O_i at the (101) twin boundary in TiSi2 (C54) (coverage of 1.24 solute atoms per nm², with c the longest axis and a the shortest) was studied in PBEsol (remark: not checked against measurements), where its segregation energy from the same sort of site in bulk TiSi2 (negative if bound) (most stable site) equals -0.37 eV.